First-principles data

r²SCAN predicts that Mg2CuZn2 (space group Pmmn) has an avg. Bader vol. (Mg) of 6.8 Å3, an avg. Bader vol. (Cu) of 19.3 Å3 and an avg. Bader vol. (Zn) of 23.6 Å3.
r²SCAN predicts that In5Au3Ba2 (space group Ibam) has an avg. Bader vol. (Ba) of 28.0 Å3, an avg. Bader vol. (Au) of 29.9 Å3 and an avg. Bader vol. (In) of 25.0 Å3.
r²SCAN predicts that KSbO3-type Ir3Bi3O11 has an avg. Bader vol. (Bi) of 17.1 Å3, an avg. Bader vol. (Ir) of 11.7 Å3 and an avg. Bader vol. (O) of 11.0 Å3.
r2SCAN+rVV10 gives DyTlP2Se6 (space group P21) an avg. Bader vol. (Tl) of 29.6 Å3, an avg. Bader vol. (Dy) of 16.8 Å3, an avg. Bader vol. (P) of 14.7 Å3 and an avg. Bader vol. (Se) of 30.4 Å3.